Computed values

VN (space group P-6m2), dissolved In, rich limits set by the pure elements or spontaneous vacancies, ignoring other compounds / RPBE on r²SCAN geometries (remark: the same calculation in r2SCAN missed its lab check; a structure wasn't relaxed in its final electronic state; this route is in doubt) / activation energy for V-vacancy-mediated diffusion at equilibrium under V-rich conditions, referenced to the most stable site: 5.83 eV / equilibrium activation energy for diffusion by the N vacancy mechanism, relative to its most stable site (V-rich limit): 7.14 eV / equilibrium activation energy for diffusion by the V vacancy mechanism, relative to its most stable site (N-rich limit): 3.88 eV / activation energy for N-vacancy-mediated diffusion at equilibrium under N-rich conditions, referenced to the most stable site: 12.98 eV
V2N (space group P-31m), dissolved Pt, rich limits set by the pure elements or spontaneous vacancies, ignoring other compounds / RPBE on r²SCAN geometries (remark: the same calculation in r2SCAN missed its lab check) / activation energy for V-vacancy-mediated diffusion at equilibrium under V-rich conditions, referenced to the most stable site: 4.52 eV / equilibrium activation energy for diffusion by the V vacancy mechanism, relative to its most stable site (N-rich limit): 3.25 eV